Computed values

We ran evGW@r2SCAN on Ga4NP2As (P-4m2) and found that its theoretical E_g (direct) is 1.148 eV.
When Ag3SO4F (P-43m) is calculated with HSE06, the theoretical E_g (direct) is 3.778 eV.